Computed values

When CaSO4·2H2O gypsum is calculated with r2SCAN+rVV10, the mean Bader basin volume (Ca) is 11.5 Å³, the mean Bader basin volume (H) is 1.8 Å³, the mean Bader basin volume (S) is 3.4 Å³ and the mean Bader basin volume (O) is 16.3 Å³.

When C30H24Cl2N8O2 in P-1 is calculated with r2SCAN+rVV10, the mean Bader basin volume (C) is 10.0 Å³, the mean Bader basin volume (H) is 6.0 Å³, the mean Bader basin volume (O) is 15.3 Å³, the mean Bader basin volume (N) is 16.0 Å³ and the mean Bader basin volume (Cl) is 31.9 Å³.

When tetragonal SrPd2GaAs in P4/nmm, no. 129 is calculated with r2SCAN, the mean Bader basin volume (Sr) is 18.1 Å³, the mean Bader basin volume (Pd) is 21.2 Å³, the mean Bader basin volume (Ga) is 17.2 Å³ and the mean Bader basin volume (As) is 21.1 Å³.

We ran r2SCAN on orthorhombic MgRuB2 in Pnma, no. 62 and found that its mean Bader basin volume (Mg) is 5.2 Å³, its mean Bader basin volume (Ru) is 17.9 Å³ and its mean Bader basin volume (B) is 10.2 Å³.

We ran r2SCAN on HfZrAg2Ge4 in P4mm and found that its mean Bader basin volume (Hf) is 14.6 Å³, its mean Bader basin volume (Zr) is 14.7 Å³, its mean Bader basin volume (Ag) is 17.2 Å³ and its mean Bader basin volume (Ge) is 19.9 Å³.

When orthorhombic Sc2RhSi in Amm2, no. 38 is calculated with r2SCAN, the mean Bader basin volume (Sc) is 11.3 Å³, the mean Bader basin volume (Rh) is 25.9 Å³ and the mean Bader basin volume (Si) is 23.5 Å³.

When monoclinic Y4In in C2/m, no. 12 is calculated with r2SCAN, the mean Bader basin volume (Y) is 26.3 Å³ and the mean Bader basin volume (In) is 44.8 Å³.

When orthorhombic Na3Ba2EuBiSb2 in Amm2, no. 38 is calculated with r2SCAN+rVV10, the mean Bader basin volume (Na) is 10.9 Å³, the mean Bader basin volume (Ba) is 31.8 Å³, the mean Bader basin volume (Eu) is 26.2 Å³, the mean Bader basin volume (Bi) is 66.2 Å³ and the mean Bader basin volume (Sb) is 57.4 Å³.

When trigonal Ca2IrC2 in P-3m1, no. 164 is calculated with r2SCAN, the mean Bader basin volume (Ca) is 14.5 Å³, the mean Bader basin volume (Ir) is 31.2 Å³ and the mean Bader basin volume (C) is 16.0 Å³.

We ran r2SCAN+rVV10 on orthorhombic Rb2AgHgBr5 in Cmc21, no. 36 and found that its mean Bader basin volume (Rb) is 27.2 Å³, its mean Bader basin volume (Ag) is 22.5 Å³, its mean Bader basin volume (Hg) is 23.9 Å³ and its mean Bader basin volume (Br) is 37.1 Å³.

We ran r2SCAN on orthorhombic Mg5Sn3 in Cmmm, no. 65 and found that its mean Bader basin volume (Mg) is 8.0 Å³ and its mean Bader basin volume (Sn) is 49.4 Å³.

We ran r2SCAN on cubic YPdAuIn in F-43m, no. 216 and found that its mean Bader basin volume (Y) is 14.3 Å³, its mean Bader basin volume (Pd) is 22.0 Å³, its mean Bader basin volume (Au) is 24.8 Å³ and its mean Bader basin volume (In) is 19.4 Å³.

We ran r2SCAN on tetragonal NiRh4Ir5 in P4/mmm, no. 123 and found that its mean Bader basin volume (Ni) is 9.5 Å³, its mean Bader basin volume (Rh) is 12.9 Å³ and its mean Bader basin volume (Ir) is 15.0 Å³.

We ran r2SCAN on V8Cr2Co in C2/m and found that its mean Bader basin volume (V) is 11.7 Å³, its mean Bader basin volume (Cr) is 13.7 Å³ and its mean Bader basin volume (Co) is 15.9 Å³.

We ran r2SCAN on orthorhombic Sc2ZrNi3Al3 in Amm2, no. 38 and found that its mean Bader basin volume (Sc) is 11.0 Å³, its mean Bader basin volume (Zr) is 14.5 Å³, its mean Bader basin volume (Ni) is 23.1 Å³ and its mean Bader basin volume (Al) is 12.0 Å³.

We ran r2SCAN+rVV10 on Ba2MnTe3 in Pnma and found that its mean Bader basin volume (Ba) is 29.1 Å³, its mean Bader basin volume (Mn) is 16.4 Å³ and its mean Bader basin volume (Te) is 47.8 Å³.